TaCo in Pm-3m, cubic | DFT-r2SCAN (remark: not the ground state; without LO-TO splitting) | ω_max(Γ) 199 cm-1
GaAl5SbAs5 in P3m1, trigonal, -1.5% biaxial strain in the (0001) plane | DFT-PBEsol (remark: without LO-TO splitting) | ω_max(Γ) 388 cm-1
NbAu4 in I4/m, tetragonal | optB88-vdW | density of electronic states g(E) within roughly 0.4 eV on either side of the Fermi level 0.766 states/eV per atom
Zr3S3Se2Te in P3m1, trigonal | DFT-r2SCAN | calculated E_gap 0.00 eV
FrRbAg2Te2 in P-3m1, trigonal, at 4.5 GPa | HISS (remark: without LO-TO splitting) | ω_max(Γ) 162 cm-1
ZrZnPb2 in P4/mmm, tetragonal, at 1.5 GPa | DFT-HSE06 | density of electronic states g(E) within roughly 0.2 eV on either side of the Fermi level 0.504 states/eV per atom
In3YSb2Se6 in Cm, monoclinic | DFT-PBEsol | incompressibility 35 GPa
Al3N2Sb in P3m1, trigonal | vdW-DF3-opt2 (remark: doubtful) | density of electronic states g(E) within roughly 0.4 eV on either side of the Fermi level 0.208 states/eV per atom